Calculated properties

crystal; space group; system; method; remark; result
gaseous GeH2(C2H4)⁻; -; doublet, rearranged, anion of: (ethylene)dihydridogermanium; ωB97X-D3(BJ); -; ZPE correction 1.744 eV
polar Pca2₁ phase of ZrO₂ with 18.8 cat.% Fe and compensating vacancies on 4.69% of O sites; -; zero external stress, single Zr₂₆Fe₆O₆₁ SQS cell, concerted ferroelectric switching by O migration across the cation layers via Pbcm; HSE06 on r²SCAN+rVV10 geometries; -; calculated band gap E_g (at the transition state) 3.33 eV
InAs (F-43m) with Cd on 6.25% of the In sites (1.1×10²¹ cm⁻³); -; periodic array of neutral dopants, at the undoped r2SCAN+rVV10 lattice, no spin-orbit coupling; r2SCAN meta-GGA; not checked against measurements; calculated E_g (undoped host) 0.128 eV
Hf in place of one Ni atom 0.5 Å below the Ni/Si-terminated NiSi(111) surface; -; axes b < a < c; rev-vdW-DF2; "this method missed its lab check on pure metals; metastable, as a structure with a displaced host atom lies lower"; substitution energy ΔE_sub (Hf source: solid Hf, Ni sink: bulk ferromagnetic Ni) 0.32 eV
V₂N (divanadium nitride); P3̄1m, no. 162; v_N (q = 0), lowest-energy N site, referenced to elemental N; PBEsol on rescaled r²SCAN geometries; not checked against measurements; energy of formation 3.77 eV
alpha-alumina; -; Cᵢ, N↑ − N↓ equivalent to 0 μB at q = +4 and 1 μB at q = +3, higher-lying local minimum at q = +4; DD-r²SCAN; "the same atoms are lower as another defect; an unsure charge correction"; "generalised configuration coordinate offset ΔQ between the +4 and +3 charge states 1.79 amu^½ Å; maximum atomic displacement between charge states +4 and +3 0.27 Å"
Ir; Fm-3m; jump of one solute Re atom into a neighboring Ir vacancy, 2.72 Å jump with fractional vector 0, 0.5, 0.5; RPBE + a wind-force scattering model; "the same calculation in r2SCAN missed its lab check; not relaxed in its magnetic state; its sign is often wrong in transition metals"; electromigration wind-force coefficient K, Z*_wind × ρ, with j parallel to the jump vector (negative = force in the direction of electron flow) 168 μΩ cm
the reactant complex of the gas-phase oxidative addition Mo(CH2CHCH2)Cp(CO) + H2O → MoH(CH2CHCH2)Cp(OH)(CO); -; singlet; PW6B95-D3(BJ)//ωB97X-D3(BJ); not checked against measurements; H_rel (298 K, separated reactants as zero) -72.7 kJ/mol
Ti₃Ni₄ intermetallic; R3̄, no. 148; relaxed using the r2SCAN functional; r²SCAN + Boltzmann transport with a constant mean free path; this method missed its lab check; "apparent carrier conc. n_Hall at 295 K (from magnitude of avg. R_H) 2.51 ×10²² cm⁻³; μ_H/λ at 295 K (mean free path λ in nm) 1.45 cm² V⁻¹ s⁻¹"
amorphous indium gallium zinc oxide with an atomic ratio of In:Ga:Zn = 3:1:2; -; "Zn atom (bonded to 5 O; to 4 O without the defect; 2.15 Å from the defect) at an O vacancy (charge +2; the missing O was bonded to 2 In and 2 Zn; nearest metals Zn at 2.1 Å, In at 2.4 Å, In at 2.5 Å, Zn at 2.5 Å and In at 3.2 Å)"; LAK on r²SCAN geometries; "such values missed their lab check; a learned potential made the glass"; nuclear quadrupole coupling constant C_Q of ⁶⁷Zn 13.9 MHz
Si(100)-(2×1):H with one H on each dimer atom; -; "etch step (*Si)2SiCl2 + HCl(g) → (*Si)SiCl3 + *SiH (HCl breaking the Si-Si back bond; once the site has reacted with 1 HCl), periodic surface cell, 1.18 nm² in area"; RPBE//r²SCAN+rVV10; not checked against measurements; "pre-reaction adsorption energy, negative for a bound state 0.01 eV; reaction energy from the separated reactants to the product, at the best site found -0.16 eV"
amorphous indium gallium zinc oxide with an atomic ratio of In:Ga:Zn = 4:2:3; -; O atom (bonded to 2 In, 1 Ga and 2 Zn at 1.96 to 2.50 Å), undefected host, quenched structure no. 6; LAK on r²SCAN geometries; "such values missed their lab check; a learned potential made the glass"; C_Q (e²qQ/h) of ¹⁷O -2.40 MHz
Nb (niobium); Im3̄m, no. 229; free-standing wire, 0.75 nm across and running along [111],, longitudinal transport at 300 K, 7 atoms per period; PBEsol on rescaled r²SCAN geometries; not checked against measurements; "ballistic Landauer conductance at μ − E_F = -0.2 eV 8.43 G₀; ballistic Landauer conductance at μ − E_F = -0.1 eV 8.90 G₀; ballistic Landauer conductance at μ − E_F = +0.1 eV 9.08 G₀; ballistic Landauer conductance at μ − E_F = +0.2 eV 9.65 G₀"
substitutional Cl on Cu sites at the (101)[010] symmetric tilt grain boundary of θ-phase CuAl₂; -; replacing Cu at the grain-boundary plane, solute density 1/0.92 nm⁻²; r2SCAN meta-GGA; "not checked against measurements; a lower structure of the clean boundary exists; the solute relaxes over 1 Å off that site"; impurity segregation energy with respect to a substitutional lattice site in bulk CuAl₂ (negative if bound) -1.21 eV
wurtzite gallium nitride; P6₃mc, no. 186; V_N-V_Ga complex, charge +2, spin 1, about Cs symmetry, nucleus: Ga with 4 N at 1.93 to 1.95 Å, 1.93 Å from the atom with the most spin, mean of 2 alike; DD-PBE0 on HSE06 geometries; the isotropic part lacks core polarization; "Fermi contact term for ⁶⁹Ga -47.0 MHz; anisotropic part (A∥ − a_iso)/2 of the ⁶⁹Ga hyperfine interaction 0.41 MHz"
SiF₄ adsorbed at the (011) face of PtSi with Si termination (axis convention b < a < c); -; -; rev-vdW-DF2; -; "ZPE change on adsorption 0.02 eV; net atoms-in-molecules (AIM) charge of the adsorbate -0.06 e; ΔΦ upon adsorption (1 adsorbate per 1.58 nm²) -0.01 eV; highest-frequency harmonic mode of the adsorbate 981 cm-1"
the gas-phase dissociative ionization e⁻ + RuEt(CO)2 → RuEt(CO)⁺ (rearranged) + CO + 2 e⁻; -; -; B2GP-PLYP-D3(BJ)//ωB97X-D3(BJ); "not checked against measurements; a ground state's spin is unsure"; thermochemical onset at 0 K 8.94 eV
missing O atom near the interface of amorphous HfO₂ with amorphous Al₂O₃; -; 5.0 Å into the amorphous Al2O3 from interface 1, total charge +1, reaction: H in the O vacancy → the vacancy + H on a nearby anion; r2SCAN meta-GGA; "one path at one site in one model; not checked against measurements"; barrier for the forward reaction 2.92 eV
gaseous SiMe(NH2)2; -; name: diamido(methyl)silicon; ωB97X-D3(BJ); -; "net atomic charge of silicon in the Hirshfeld scheme 0.29 e; net Hirshfeld charge on the Me ligand -0.10 e; Hirshfeld charge per amido ligand -0.09 e; Hirshfeld atomic spin population of silicon 0.68; Hirshfeld spin population ρ_s(CH₃) 0.12; Hirshfeld spin population per amido ligand 0.10"
isolated neutral V–Bi atom pair; -; b = 0 trajectory on the lowest electronic state found, as a function of relative translational energy; scalar-relativistic Hartree-Fock; not checked against measurements; "classical turning point at 1000 eV 0.658 Å; classical turning point at 3000 eV 0.4712 Å"
a-HfO₂ with a surface OH coverage of 6.7 per nm²; -; "reaction [C2H5S]* + Hf(NMe2)4 → NMe2* + [C2H5S]Hf(NMe2)3 (Hf(NMe2)4 = tetrakis(dimethylamido)hafnium) at a full inhibitor layer of ethanethiol (bound by EtSH + OH* → C2H5S* + H2O; 3.3 per nm²), less one molecule per cell,, 1.19 nm² surface unit cell, gas-phase pressure of 10 Pa"; transition-state theory on optB88-vdW//r²SCAN+rVV10; "not checked against measurements; an unconfirmed saddle; in the adsorbed product the ligand only bridges to the surface; one patch of a glass that a learned potential made; the separated products may be too high; with estimated vibrations"; "log10 of the site-normalized net reaction rate in s⁻¹ at 150 °C, with competing channels neglected -2.3; log10 of the site-normalized net reaction rate in s⁻¹ at 250 °C, with competing channels neglected -2.0; log10 of the site-normalized net reaction rate in s⁻¹ at 350 °C, with competing channels neglected -2.9"
gaseous GeMe2(OMe); -; name: methoxodimethylgermanium; binary-encounter-Bethe (BEB) theory on Hartree-Fock orbitals with an ωB97M-V threshold; not checked against measurements; "total ionisation cross section σ_ion for 50 eV electrons 12.7 Å²; total ionisation cross section σ_ion for 70 eV electrons 13.5 Å²; total ionisation cross section σ_ion for 100 eV electrons 13.1 Å²; total ionisation cross section σ_ion for 200 eV electrons 10.4 Å²; total ionisation cross section σ_ion for 500 eV electrons 6.08 Å²; total ionisation cross section σ_ion for 1000 eV electrons 3.68 Å²"
wurtzite aluminum nitride; -; Zr_Al; HSE06 hybrid DFT; this method missed its lab check on levels; "zero-phonon line energy E_ZPL for capture of a hole by the defect with charge 0 4.57 eV; relaxation energy E_rel (hole capture, initial charge 0) 0.78 eV; mean phonon energy E_ph for capture of a hole by the 0 charge state 80 meV; lower bound on the Huang–Rhys factor S for hole capture in charge state 0 9.8; classical NMP hole-capture barrier (initial charge state 0) 4.57 eV; PL peak position for radiative hole capture by the 0 charge state 3.79 eV"
gas-phase OsH₂ fragmenting into OsH and atomic hydrogen; -; -; B2GP-PLYP-D3(BJ)//ωB97X-D3(BJ); not checked against measurements; bond dissociation energy at 0 K 2.72 eV